Calculated properties

According to DFT-PBEsol, Mn1 P1 Pd1 (P4/nmm) has an E_form of -0.30 eV atom⁻¹.

At the SCAN level, Ag1 Cd2 Y3 (P-3m1) (remark: doubtful: it includes the strain energy of another functional's geometry) shows an E_form of -0.47 eV atom⁻¹.

According to rMS-RPBEl, Mo6 Pb1 Sn1 (P4/mmm) has an E_form of 0.44 eV atom⁻¹.

At the r2SCAN+rVV10 level, Cl6 Co1 Ni1 (P-31m) shows an E_form of -0.82 eV atom⁻¹.

At the DFT-HSE06 level, C2 Hf1 N5 Nb6 (Imm2) (remark: doubtful: it includes the strain energy of another functional's geometry) shows an E_form of -1.05 eV atom⁻¹.

According to DFT-PBEsol, SrCaB4C4 (P4/mcc) has an E_form of -0.31 eV atom⁻¹.

At the SOGGA level, Y2WMoSi2C (Cm) (remark: doubtful: it includes the strain energy of another functional's geometry) shows an E_form of -0.62 eV atom⁻¹.

At the DFT (LDA) level, ordered Ba0.25Ca0.75S (P4/mmm) (remark: doubtful: it includes the strain energy of another functional's geometry) shows an E_form of -2.22 eV atom⁻¹.